non-crystalline InGaZnO4 formed by cooling at 270 kelvin per picosecond, Ga atom (bonded to 4 O; 2.61 Å from the defect) at interstitial H (charge -1; as H on metal; nearest metals Zn at 1.6 Å, Ga at 2.4 Å, Ga at 2.6 Å, Zn at 3.3 Å and Zn at 3.4 Å) by HSE06 on r2SCAN geometries (remark: such values missed their lab check; a learned potential made the glass; usually not the lowest form at this charge; includes a lasting rearrangement of the glass) -> C_Q (e²qQ/h) of ⁷¹Ga -25.9 MHz